First-principles data

ωB97M-V without VV10//ωB97X-D3(BJ) run on gaseous PO(OH), name: hydroxooxophosphorus (remark: not checked against measurements) finished: static isotropic electronic polarizability α_iso = 4.56 Å³
ωB97M-V without VV10//ωB97X-D3(BJ) run on gaseous HfHCl3, name: trichlorohydridohafnium (remark: not checked against measurements) finished: static isotropic electronic polarizability α_iso = 12.2 Å³
ωB97M-V without VV10//ωB97X-D3(BJ) run on gaseous MoHF4, name: tetrafluorohydridomolybdenum (remark: not checked against measurements) finished: static isotropic electronic polarizability α_iso = 6.43 Å³
ωB97M-V without VV10//ωB97X-D3(BJ) run on gaseous TeH(NEtMe), name: (ethylmethylamido)hydridotellurium (remark: not checked against measurements) finished: static isotropic electronic polarizability α_iso = 13.2 Å³
ωB97M-V without VV10//ωB97X-D3(BJ) run on gaseous NiBr(NH2), name: amidobromonickel (remark: not checked against measurements) finished: static isotropic electronic polarizability α_iso = 9.62 Å³
ωB97M-V without VV10//ωB97X-D3(BJ) run on gaseous LiH, name: lithium hydride (remark: not checked against measurements) finished: static isotropic electronic polarizability α_iso = 4.32 Å³
ωB97M-V without VV10//ωB97X-D3(BJ) run on gaseous GeH, name: germylidyne radical (remark: not checked against measurements) finished: static isotropic electronic polarizability α_iso = 6.50 Å³
ωB97M-V without VV10//ωB97X-D3(BJ) run on gaseous FeCpEt(CO), name: carbonyl(cyclopentadienyl)(ethyl)iron (remark: not checked against measurements; a ground state's spin is unsure) finished: static isotropic electronic polarizability α_iso = 17.3 Å³
ωB97M-V without VV10//ωB97X-D3(BJ) run on gaseous ZrF3(OH), name: trifluoro(hydroxo)zirconium (remark: not checked against measurements) finished: static isotropic electronic polarizability α_iso = 5.96 Å³
ωB97M-V without VV10//ωB97X-D3(BJ) run on gaseous BBr2I, name: dibromoiodoborane (remark: not checked against measurements) finished: static isotropic electronic polarizability α_iso = 13.6 Å³
ωB97M-V without VV10//ωB97X-D3(BJ) run on gaseous SiH3(CH2Ph), name: (benzyl)silane (remark: not checked against measurements) finished: static isotropic electronic polarizability α_iso = 16.5 Å³
ωB97M-V without VV10//ωB97X-D3(BJ) run on gaseous Zn(allyl)2, name: bis(allyl)zinc (remark: not checked against measurements) finished: static isotropic electronic polarizability α_iso = 15.8 Å³